Simulation summary

Calculations on PtCl adsorbed on Si-terminated PtSi(011) (axes b < a < c) with rev-vdW-DF2 yield a shortest adsorbate-to-substrate Pt–Si bond distance of 2.30 Å, a shortest adsorbate-surface Pt-Pt bond length of 2.85 Å and a d(Pt–Cl) in the adsorbate of 2.24 Å.